DFT results

* amorphous SiO2 with 4.1 OH per nm², C atom (in a molecule with no bond to the surface; bonded to 2 H and 2 C) of intact adsorbed EtCOOH, coverage 0.69 per nm²: r2SCAN on r2SCAN+rVV10 geometries (remark: one small patch, and a learned potential made the glass; the surface is metastable, as it has a lower form) Q_Bader of C (ground state) 0.05 e, Bader charge of C with the core hole (hole charge included) -1.05 e, extra electrons in the adsorbate's Bader volumes with the core hole relative to the ground state (overestimate of charge transfer) 0.07